| crystal | case | method | remark | isotropic ¹¹⁹Sn hyperfine coupling constant A_iso [MHz] | anisotropic part (A∥ − a)/2 of the ¹¹⁹Sn hyperfine interaction [MHz] |
|---|---|---|---|---|---|
| cassiterite (tin(IV) oxide) | rhenium dopant on a tin site, charge +2, spin 1/2, about D2h symmetry, nucleus: Sn with 6 O at 2.04 to 2.14 Å, 3.22 Å from the atom with the most spin, mean of 2 alike | DD-PBE0 on HSE06 geometries | the isotropic part lacks core polarization | -879 | -22.4 |